Computed values

Zn3MgNa2Rb2P4 (Fmm2, no. 42); DFT-r2SCAN (remark: doubtful); one-third of the trace of the high-frequency dielectric tensor 6.983; orientationally averaged refractive index in the long-wavelength limit 2.643
Al8P3As4Sb (Pm, no. 6); DFT-r2SCAN (remark: doubtful); one-third of the trace of the high-frequency dielectric tensor 8.182; orientationally averaged refractive index in the long-wavelength limit 2.860
CaGeTeSe (P2/m, no. 10); DFT-PBEsol (remark: doubtful); one-third of the trace of the high-frequency dielectric tensor 12.39; orientationally averaged refractive index in the long-wavelength limit 3.520
BaPb2O3 (Immm); DFT-PBEsol (remark: doubtful); one-third of the trace of the high-frequency dielectric tensor 8.768; orientationally averaged refractive index in the long-wavelength limit 2.961
CaZnTa2N2O4 (I-42m); DFT-r2SCAN; one-third of the trace of the high-frequency dielectric tensor 7.846; orientationally averaged refractive index in the long-wavelength limit 2.801
Cd2GeSiN4 (I-4, no. 82); PBEsol+U; one-third of the trace of the high-frequency dielectric tensor 6.219; orientationally averaged refractive index in the long-wavelength limit 2.494; birefringence Δn (ne − no) -0.052
Na2BeGeSe4 (I-4); DFT-PBEsol; one-third of the trace of the high-frequency dielectric tensor 6.070; orientationally averaged refractive index in the long-wavelength limit 2.464; birefringence Δn (ne − no) -0.011
MgHgCdS3 (Imm2); DFT (LDA) (remark: doubtful); one-third of the trace of the high-frequency dielectric tensor 6.803; orientationally averaged refractive index in the long-wavelength limit 2.608
ZnSr2Te2F2 (P-4m2, no. 115); DFT (LDA); one-third of the trace of the high-frequency dielectric tensor 6.062; orientationally averaged refractive index in the long-wavelength limit 2.462; birefringence Δn (ne − no) -0.406; softest optical mode frequency at q = 0 (negative if unstable) 63.95 cm^-1
AgSrAsO4 (Cmcm, no. 63); r²SCAN+D4; one-third of the trace of the high-frequency dielectric tensor 3.418; orientationally averaged refractive index in the long-wavelength limit 1.849
ZrLiNO (Pmmn, no. 59); DFT-r2SCAN; one-third of the trace of the high-frequency dielectric tensor 5.941; orientationally averaged refractive index in the long-wavelength limit 2.438
Al2GaBP4 (R3m, no. 160), +1.2% biaxial strain parallel to (0001); DFT-r2SCAN (remark: doubtful); one-third of the trace of the high-frequency dielectric tensor 8.710; orientationally averaged refractive index in the long-wavelength limit 2.951
calcium lead sulfide (Ca3PbS4) (P4/mmm, no. 123), P = 8 GPa; DFT (LDA) (remark: doubtful); one-third of the trace of the high-frequency dielectric tensor 9.376; orientationally averaged refractive index in the long-wavelength limit 3.062
Au2RbKCs2P2 (Pm, no. 6); DFT-r2SCAN (remark: doubtful); one-third of the trace of the high-frequency dielectric tensor 6.111; orientationally averaged refractive index in the long-wavelength limit 2.472
AlAuSeS (P2, no. 3); DFT-PBEsol (remark: doubtful); one-third of the trace of the high-frequency dielectric tensor 10.08; orientationally averaged refractive index in the long-wavelength limit 3.174
Fr2MgZnI6 (P-3m1); DFT-PBEsol; one-third of the trace of the high-frequency dielectric tensor 4.205; orientationally averaged refractive index in the long-wavelength limit 2.050; birefringence Δn (ne − no) 0.025